Calculated properties

crystal; space group; case; functional; result; expt.
Li15Cu8Sn6; Fm-3m; -; DFT (r2SCAN); "mass density 4.68 g/cm3; energy above the lowest-energy combination of other phases 183 meV atom⁻¹; energy of cohesion 2.70 eV/atom; density of states at the Fermi level 0.27 per eV per atom"; -
BiHfOF5; P21/m; -; DFT (r2SCAN); "mass density 7.46 g/cm3; energy of cohesion 5.20 eV/atom"; -
ScTcRu; Imma; -; DFT (r2SCAN); "mass density 8.19 g/cm3; energy above the lowest-energy combination of other phases 52 meV atom⁻¹; energy of cohesion 5.87 eV/atom; density of states at the Fermi level 0.88 per eV per atom"; -
ThAsSe; P4/nmm; -; r²SCAN+rVV10; "mass density 8.86 g/cm3; energy above the lowest-energy combination of other phases 7 meV atom⁻¹; energy of cohesion 5.70 eV/atom; density of states at the Fermi level 0.33 per eV per atom"; -
Ca4P2Se; I-42d; -; DFT (r2SCAN); "mass density 2.96 g/cm3; energy above the lowest-energy combination of other phases -10 meV atom⁻¹; energy of cohesion 4.15 eV/atom"; -
YbNi2Ge2; I4/mmm; -; DFT (r2SCAN); "mass density 9.09 g/cm3; energy of cohesion 4.45 eV/atom; density of states at the Fermi level 0.87 per eV per atom"; -
NiPS; Pmn21; -; DFT (r2SCAN); "mass density 4.63 g/cm3; energy above the lowest-energy combination of other phases 31 meV atom⁻¹; energy of cohesion 4.09 eV/atom; density of states at the Fermi level 0.49 per eV per atom"; -
LiI; P63mc; -; r²SCAN+rVV10; "mass density 3.46 g/cm3; energy above the lowest-energy combination of other phases -937 meV atom⁻¹; energy of cohesion 2.90 eV/atom"; "LiI (Fm-3m): cohesive energy 130 kcal/mol (heat of vaporization); LiI (NaCl structure, Fm-3m): density 4.061 g/cm³ (298 K, X-ray density, X-ray diffraction)"
HfTiSi4; Amm2; -; DFT (r2SCAN); "mass density 6.17 g/cm3; energy above the lowest-energy combination of other phases 11 meV atom⁻¹; energy of cohesion 5.50 eV/atom; density of states at the Fermi level 0.19 per eV per atom"; -
orthorhombic NaBF4; -; -; DFT (r2SCAN); "mass density 2.62 g/cm3; energy of cohesion 4.98 eV/atom"; density 2.47 g/cm³ (orthorhombic, 293 K)
SrYNi2P2; P63/mmc; -; DFT (r2SCAN); "mass density 5.37 g/cm3; energy above the lowest-energy combination of other phases 18 meV atom⁻¹; energy of cohesion 4.82 eV/atom; density of states at the Fermi level 0.35 per eV per atom"; -
YB3O6; Ibam; -; r²SCAN+rVV10; "mass density 3.72 g/cm3; energy of cohesion 7.05 eV/atom"; -
cubic CsHgCl3; Pm-3m; -; r²SCAN+rVV10; "mass density 4.96 g/cm3; energy above the lowest-energy combination of other phases 7 meV atom⁻¹; energy of cohesion 2.59 eV/atom"; -
chalcopyrite MgSiAs2; I-42d; -; DFT (r2SCAN); "mass density 3.59 g/cm3; energy above the lowest-energy combination of other phases -21 meV atom⁻¹; energy of cohesion 3.45 eV/atom"; -
RbSc3Te5; C2/m; no spin; r²SCAN+rVV10; "mass density 4.92 g/cm3; energy of cohesion 4.35 eV/atom"; -
In3AlSe6; Pm; -; r²SCAN+rVV10; "mass density 5.30 g/cm3; energy above the lowest-energy combination of other phases 13 meV atom⁻¹; energy of cohesion 3.54 eV/atom"; -